First-principles data

crystal  symmetry  case  method  result
TaNb2MoC2  P3m1, no. 156  boron atom occupying a carbon lattice site (next to 6 Nb), substitution level 1/8  optPBE-vdW  DOS within ~0.4 eV of EF 0.401 states/eV per atom
Co5Pd  P-3m1, no. 164  silver atom occupying a palladium lattice site, 25% Ag doping  BEEF-vdW  DOS within ~0.4 eV of EF 0.998 states/eV per atom; spin polarization near the Fermi level -66.28 %; total spin moment per cell 33.76 μ_B; highest spin moment of any atom 1.822 μ_B
Ba2FeWO6  Fm-3m, no. 225  gold atom occupying an iron lattice site, substitution level 1/4  PBEsol  DOS within ~0.4 eV of EF 0.288 states/eV per atom; total spin moment per cell 12.52 μ_B; highest spin moment of any atom 3.628 μ_B
Mg3Au2In3Ge  Cm, no. 8  -  HSE06  DOS within ~0.4 eV of EF 0.286 states/eV per atom
WMnFeAl  F-43m, no. 216  neutral vacancy on the aluminum sublattice, supercell size: 32 atoms  r²SCAN  DOS within ~0.4 eV of EF 0.411 states/eV per atom; spin polarization near the Fermi level -54.51 %; total spin moment per cell 3.028 μ_B; highest spin moment of any atom 0.913 μ_B
L12 TiIr3  Pm-3m  -  LDA (VWN)  DOS within ~0.4 eV of EF 0.741 states/eV per atom
MgLaAu4Zn2  R-3m  Mn substituting for Mg, 1 in 4  HSEsol  DOS within ~0.4 eV of EF 0.369 states/eV per atom; spin polarization near the Fermi level -1.75 %; total spin moment per cell 4.367 μ_B; highest spin moment of any atom 4.442 μ_B
Nb3W5  Im-3m, no. 229  neutral carbon interstitial, supercell size: 32 atoms  HSEsol  DOS within ~0.4 eV of EF 0.386 states/eV per atom
In3Al5N6P2  P3m1, no. 156  magnesium atom occupying an aluminum lattice site (site 2 of 5), substitution level 1/15  r²SCAN+SOC  DOS within ~0.4 eV of EF 0.072 states/eV per atom
Sc4SnN2S  P-6m2, no. 187  neutral antisite nitrogen on the sulfur sublattice, supercell size: 32 atoms  r²SCAN  DOS within ~0.4 eV of EF 0.333 states/eV per atom
Ba3Au2Zn2P4  P-3m1, no. 164  gallium atom occupying a zinc lattice site, substitution level 1/8  r²SCAN  DOS within ~0.4 eV of EF 0.206 states/eV per atom
Ta2NbW4  Cm, no. 8  hafnium atom occupying a tantalum lattice site (8-fold site), substitution level 1/8  r²SCAN  DOS within ~0.4 eV of EF 0.684 states/eV per atom
Y8GeAs4S3  R-3m, no. 166  neutral vacancy on the sulfur sublattice, supercell size: 32 atoms  HSE06  DOS within ~0.4 eV of EF 0.233 states/eV per atom
Rh7Pt  Fm-3m, no. 225  cobalt atom occupying a platinum lattice site, substitution level 1/4  r²SCAN  DOS within ~0.4 eV of EF 1.324 states/eV per atom; spin polarization near the Fermi level 2.28 %; highest spin moment of any atom 2.164 μ_B
Pd3Te4  Fd-3m, no. 227  sulfur atom occupying a tellurium lattice site, 3.12% S doping  LDA  DOS within ~0.4 eV of EF 0.553 states/eV per atom
Sn5Ge7  Cm  Si substituting for Ge (site 2 of 7), 7.14% Si  HSE06  DOS within ~0.4 eV of EF 0.036 states/eV per atom